Calculated properties

AlMe3 adsorbed on Si0.5Ge0.5(100)-(2×1), with one H on each dimer atom, coverage 0.82 per nm², intact
functional: r²SCAN+rVV10
remark: not checked against measurements; one random arrangement of the alloy; counts from the monomer, though the vapour can be largely dimers; at best metastable, as a reacted form is lower in r2SCAN+rVV10
adsorption energy (negative if bound): -0.55 eV

hydroxylated (010) surface of β-Ga2O3 with terminal and bridging OH densities of 5.8 and 5.8 nm⁻², respectively, reaction O-H* + HfCl4 → O-HfCl3* + HCl (first ligand exchange), 1.37 nm² cell
functional: transition-state theory on rev-vdW-DF2//r²SCAN+rVV10
remark: r2SCAN+rVV10 missed its lab check on barriers; a higher saddle may lie on the way; the products lie above the transition state
log10 of the rate constant of crossing the barrier in s⁻¹ (from the adsorbed state, 100 °C): -5.9
log10 of the rate constant of crossing the barrier in s⁻¹ (from the adsorbed state, 200 °C): -1.8
log10 of the rate constant of crossing the barrier in s⁻¹ (from the adsorbed state, 300 °C): 0.9
log10 of the rate constant of crossing the barrier in s⁻¹ (from the adsorbed state, 400 °C): 2.7

orthorhombic zirconium(IV) oxide (ZrO2) (space group Pca2_1, No. 29), boron on the zirconium site (B_Zr)
functional: DD-RSH-CAM
remark: the carriers may be the host's own; a charge may not be stable; this method missed its lab check
highest stable charge: 3 e

thermal IrSi ALD on IrSi(011) (Si termination, b < a < c) with IrCp(C2H4)2 precursor followed by Si2H6 co-reactant, doses: 10 Pa for 2 s then 100 Pa for 10 s, with 5 s purges
functional: a mean-field microkinetic model on optB88-vdW//rev-vdW-DF2 (worse than guessing on published processes)
remark: this model missed its lab check; growth from the precursor alone may be false; the model has no sink for the precursor's carbon, so any that stays limits growth; no growth of IrSi, with solid SiC favoured; that may be false, as this functional puts deposition too far uphill
net Ir growth per cycle (100 °C): 0.00 atoms/nm²
net Si growth per cycle (100 °C): 0.00 atoms/nm²

substitutional Ni at a site 1.9 Å below the Pd(100) surface
functional: BEEF-vdW on rescaled rev-vdW-DF2 geometries
remark: the same calculation in rev-vdW-DF2 missed its lab check on pure metals
substitution energy (Ni taken from ferromagnetic solid Ni, Pd returned to solid Pd): 0.23 eV

hydrogen interstitial (H_i) in amorphous InGaZnO4, Fermi level at the conduction band minimum, against ½H2
functional: r²SCAN
remark: a learned potential made the glass; not checked against measurements; some of its traps are shallow in r2SCAN, and may ionise in a larger cell
standard deviation over sites of the formation energy (charge -1): 0.34 eV

SiC (space group P63mc), V on Si's site at the Si core of the basal 90° Shockley partial, 4H polytype, Burgers vector 1/3⟨1-100⟩, line along ⟨11-20⟩, glide plane (0001), core structure: glide set, with the double-period reconstruction, one defect per 12.3 Å of line
functional: r²SCAN
remark: this method missed its lab check in Si
binding energy to the dislocation (positive if they attract, charge 0): 0.90 eV
binding energy to the dislocation (positive if they attract, charge +1): 0.52 eV
binding energy to the dislocation (positive if they attract, charge -1): 1.07 eV

tolbachite (copper dichloride)
functional: RPBE//rev-vdW-DF2
remark: not checked against measurements; open d shells are described poorly without a U
formation energy: -0.5 eV/atom
experiment: formation enthalpy = -220.1 kJ/mol (298 K)

non-crystalline Si3N4 with 4.3 surface NH2 and 4.3 surface NH per square nanometer, reaction N-H* + HfCp(NMe2)3 → N-Hf(C5H5)(NMe2)2* + HNMe2 (HfCp(NMe2)3 = (cyclopentadienyl)tris(dimethylamido)hafnium) at a full inhibitor layer of pivalic acid (bound by tBuCOOH + NH2* → C5H9O2* + NH3; 3.4 per nm²), less one molecule per cell,, 1.16 nm² cell, gas at 10 Pa
functional: transition-state theory on ωB97M-V//r²SCAN+rVV10
remark: not checked against measurements; from a constrained structure, not a true saddle; its edge-sharing tetrahedra may be unusually reactive; one patch of a glass that a learned potential made; the slab has a lower form; with estimated vibrations
Arrhenius activation energy of the reaction from the adsorbed state (250 °C): 3.63 eV
log10 of the rate constant of the reaction from the adsorbed state in s⁻¹ (250 °C): -24.0
log10 of the reaction probability per collision (250 °C): -35.3

gas-phase dissociative ionization e⁻ + SbCl2(NMe2) → SbCl2 + NMe2⁺ + 2 e⁻
functional: ωB97M-V//ωB97X-D3(BJ)
remark: not checked against measurements; a ground state's spin is unsure; the ion is taken intact, though it has a lower isomer
thermochemical threshold energy at 0 K: 11.19 eV

substitutional Pt on the Mo site with an adjacent H adatom in freestanding single-layer 2H-MoS2
functional: HSE06
most stable charge with Fermi level in mid gap: 0.00 e
highest stable charge: 1 e
lowest stable charge: -1 e

gaseous SO3, name: sulfur trioxide
functional: ωB97M-V//ωB97X-D3(BJ)
change in the cation's energy on relaxing from the neutral's geometry: -0.05 eV
change in the anion's energy on relaxing from the neutral's geometry: -1.62 eV

rock-salt yttrium monosulphide, r2SCAN structure
functional: LAK + Boltzmann transport with a constant mean free path
remark: not checked against measurements
transverse orbital magnetoresistance Δρ/ρ (averaged over three axes, with field times mean free path at 100 T nm): 0.54 %
transverse orbital magnetoresistance Δρ/ρ (averaged over three axes, with field times mean free path at 1000 T nm): 10 %
longitudinal orbital magnetoresistance Δρ/ρ (averaged over three axes, with field times mean free path at 100 T nm): 0.32 %
longitudinal orbital magnetoresistance Δρ/ρ (averaged over three axes, with field times mean free path at 1000 T nm): 2.8 %

atomic N on the Al-terminated θ-CuAl2(001) surface, the most weakly bound atom of an adsorbed layer of 9.6 N atoms/nm² (7 per cell), with the others left on the surface, most stable site
functional: rev-vdW-DF2
remark: the layer reconstructs the surface, and other reconstructions may be lower; metastable, as a structure with another adatom moved lies lower
largest displacement of a host atom (in the cell, from all its N atoms together): 1.20 Å
strain energy of the host lattice (in the cell, from all its N atoms together): 3.83 eV

CrB-type tungsten monoboride, axes c < a < b
functional: PBEsol + Boltzmann transport with electron-phonon scattering
remark: the same calculation in r2SCAN missed its lab check on Hall coefficients for a constant mean free path
ordinary weak-field Hall coefficient at 295 K (negative if electron-like) (field along a): -0.808 ×10⁻¹⁰ m³/C
ordinary weak-field Hall coefficient at 295 K (negative if electron-like) (field along b): -0.816 ×10⁻¹⁰ m³/C
ordinary weak-field Hall coefficient at 295 K (negative if electron-like) (field along c): -1.87 ×10⁻¹⁰ m³/C
ordinary weak-field Hall coefficient at 295 K (negative if electron-like) (averaged over directions): -1.16 ×10⁻¹⁰ m³/C
phonon-limited Hall mobility at 295 K (from the means over directions): 9.0 cm²/(V s)

amorphous oxide with a metal composition of In:Ga:Zn = 2:3:1, In atom (with a share of the trapped electrons; neighbours O at 2.32, 2.38 and 2.38 Å; nearest metal In at 3.21 Å; 2.25 Å from the defect) at an O vacancy holding one H (charge -1; as H on metal; the missing O was bonded to 2 In and 1 Ga; nearest metals Ga at 1.8 Å, In at 2.2 Å, In at 2.2 Å, Ga at 3.4 Å and In at 3.5 Å)
functional: HSE06 ΔSCF on r²SCAN geometries
remark: not checked against measurements; a learned potential made the glass; it may ionize in a larger cell; metals trap two of the electrons, and in HSE06 such forms are almost never as stable as charge +1; includes a lasting rearrangement of the glass; without the cell's charged background, about 0.2 eV higher per unit of positive charge
core-level In 3d binding-energy shift (relative to its element's mean in the defect-free film): -0.77 eV

vapor-phase elimination of atomic F from BiF2 to give BiF
functional: PBE0-D3(BJ)//ωB97X-D3(BJ)
remark: not checked against measurements
bond dissociation energy at 0 K: 3.71 eV

rutile TiO2, (110) film strained 25% of the way to the lattice of SnO2, space group Imma, the ideal rutile cell's axes a ≤ b
functional: r²SCAN+rVV10
remark: not checked against measurements; functionals disagree on whether it's polar; its symmetry isn't settled; undoped rutile TiO2 comes out much too soft
ionic polarization from formal charges: 0.0 μC/cm²

orthorhombic platinum monosilicide (PtSi) (space group Pnma, No. 62), (1 0 1) surface plane, outer planes as cut: Si/Si/Pt/Pt at depths of 0.0/0.7/0.8/0.9 Å, axes: 5.7 × 3.6 × 6.0 Å
functional: optB88-vdW//rev-vdW-DF2
remark: not checked against measurements
work function: 5.2 eV
experiment: PtSi (Pnma): work function = 4.97 eV

Ga vacancy near the interface of amorphous SiO2 on amorphous InGaZnO4 (model 2), 2.4 Å into the amorphous InGaZnO4 from interface 1
functional: HISS
remark: one site in one model; shallow levels aren't counted; the defect moves or rebonds away from this site; includes a wider rearrangement of the stack
stable charge with the Fermi level at the VBM of amorphous InGaZnO4: 1 e
stable charge with the Fermi level at the CBM of amorphous InGaZnO4: -3 e

gas-phase reaction Nb(NtBu)(OEt)3 → Nb(NtBu)(OEt)2 + OEt
functional: ωB97M(2)//PBE0-D3(BJ)
remark: not checked against measurements
bond dissociation enthalpy at 298 K: 445.7 kJ/mol

Al7BN8 (space group Cm), interstitial Zn, an ordered alloy
functional: r²SCAN with HSE06 band edges
remark: a lower state may be missing; the guest may have taken a host atom's site
zero phonon line (hole capture at charge +1): 2.77 eV
relaxation energy (hole capture at charge +1): 1.30 eV
mean phonon energy (hole capture at charge +1): 83 meV
lower bound on the Huang Rhys factor (hole capture at charge +1): 15.7
classical barrier to nonradiative capture (hole capture at charge +1): 0.42 eV
emission width at 300 K (hole capture at charge +1): 0.80 eV

wurtzite ZnO alloyed with Mg at 66.7% of the cation sites, (0001) film at -2% biaxial strain, one quasi-random Mg32Zn16O48 cell, single domain
functional: LDA
remark: not checked against measurements
piezoelectric constant e33: 1.32 C/m²
piezoelectric constant e31: -0.74 C/m²
piezoelectric constant e15: -0.56 C/m²
piezoelectric constant e31,f of a clamped film: -1.40 C/m²

reaction Ni(Me-amd)2(g) + 3 SiH2Cl2(g) → NiSi(s) + 2 CH3NC(CH3)NCH2(g) + 2 SiHCl3(g) + 3 H2(g), Me-amd: N,N'-dimethylacetamidinate
functional: rev-vdW-DF2
remark: this method missed its lab check, putting depositions too far uphill
electronic reaction energy: 0.56 eV
reaction free energy with each gas at 1 bar (200 °C): -1.56 eV
reaction free energy with each gas at 1 bar (300 °C): -1.92 eV
reaction free energy with each gas at 1 bar (400 °C): -2.29 eV